First-principles data

According to HSE06 hybrid DFT, tetragonal Ti₂TaNbRu₂Al₁₀ (space group I4/mmm) has a density of states within about 0.4 eV of the Fermi level of 0.492 states/eV per atom. At the DFT (PBEsol) level, orthorhombic VNiSi (space group Pnma) (-2% (010) biaxial strain) shows a density of states within about 0.4 eV of the Fermi level of 0.830 states/eV per atom, an energy relative to the unstrained cell of 6.840 meV/atom and a mean in-plane stress, positive in tension of -4.922 GPa. At the WC level, triclinic ordered PtS₁.₅Te₀.₅ (space group P-1) (under 2 GPa pressure) shows a density of states within about 0.4 eV of the Fermi level of 0.272 states/eV per atom. At the r2SCAN meta-GGA level, rhombohedral Hf₂MnNi₃ (space group R-3m) (UUDD spin arrangement) shows a density of states within about 0.4 eV of the Fermi level of 0.792 states/eV per atom and a largest spin moment on one atom of 3.185 μB.